Compound & Space group & System & Method & Remark & Result \\
\hline
BiSc3O6 & R-3 & - & r²SCAN & - & reciprocal of the direction-averaged inverse hole effective mass 2.334 m_e; median energy of optical transitions 7.177 eV \\
Sr2TeSe2 & I4/mmm & under 1 GPa & vdW-DF-cx & - & reciprocal of the direction-averaged inverse hole effective mass 0.509 m_e \\
K2CaTa2O7 & I4/mmm & - & r2SCAN+rVV10 & - & reciprocal of the direction-averaged inverse hole effective mass 2.023 m_e \\
Zn2B2SiO7 & P-42_1m & - & r²SCAN & doubtful & reciprocal of the direction-averaged inverse hole effective mass 8.555 m_e \\